Computed values

LAK on r²SCAN geometries predicts that Ge-doped In2O3 (Ia-3, 4.8×10²⁰ cm⁻³, 1.56% of In sites substituted) (periodic array of neutral dopants, site beside 6 O, at the undoped r2SCAN lattice, site symmetry -3, no spin-orbit coupling) (remark: the same calculation in HSE06 missed its lab check; another form is close in energy, and other methods may prefer it) has a Fermi level above the valence band edge of 2.679 eV, a rise of the absorption edge of 0.771 eV, an optical effective mass of the electrons of 0.335 m_e and a unscreened plasma energy of 1.40 eV.

TASK on r²SCAN geometries gives MgZnO2 (Pmc21) with H on 3.12% of the O sites (1.3×10²¹ cm⁻³) (ordered alloy, periodic array of neutral dopants, site beside 2 Mg and 2 Zn, at the undoped r2SCAN lattice, site symmetry m, no spin-orbit coupling) (remark: the same calculation in HSE06 missed its lab check; another form is close in energy, and other methods may prefer it; the Fermi level is uncertain) a Fermi level above the valence band edge of 4.584 eV and a rise of the absorption edge of 0.817 eV.